Calculated properties

r2SCAN+rVV10 gives δ-potassium hexafluoroaluminate (111) an ionization potential of 6.0 eV.

r2SCAN predicts that NiAs2O4 (110) [P42/mbc] has an ionization potential of 6.1 eV.

r2SCAN gives MgSrCl4 (001) [I41/a] an ionization potential of 8.0 eV.

r2SCAN+rVV10 gives γ-Cu3SbS3 (021) an ionization potential of 4.9 eV.

r2SCAN gives the (010) surface of CoAsS [Pca21] (no spin) an ionization potential of 5.5 eV.

r2SCAN gives monoclinic calcium gallate (100) an ionization potential of 6.0 eV.

r2SCAN+U predicts that NiY2BaO5 (010) [Immm] has an ionization potential of 5.5 eV.

r2SCAN predicts that 8H-silicon carbide (11-20) [P63mc] has an ionization potential of 5.6 eV. In experiments on SiC (phase not stated), the ionisation energy is 6.46 eV (p-type; sum of electron affinity and band gap).

r2SCAN predicts that AgErBaS3 (100) [C2/m] (remark: 4f levels left out) has an ionization potential of 4.8 eV.

r2SCAN+rVV10 gives Mo2SeS3 (001) [P21/m] an ionization potential of 5.3 eV.

r2SCAN+U gives copper metavanadate (101) [P-1] an ionization potential of 7.4 eV.

r2SCAN+rVV10 gives MgCaF4 (010) [Cmc21] an ionization potential of 8.4 eV.

r2SCAN predicts that SbP2O7 (010) [P21/c] has an ionization potential of 8.6 eV.

r2SCAN predicts that MoTa12O33 (10-1) [C2] has an ionization potential of 5.6 eV.

r2SCAN+rVV10 gives La2PbS4 (100) [I-42d] an ionization potential of 5.0 eV.

r2SCAN+rVV10 gives tetragonal thallium indium diselenide (110) an ionization potential of 4.6 eV.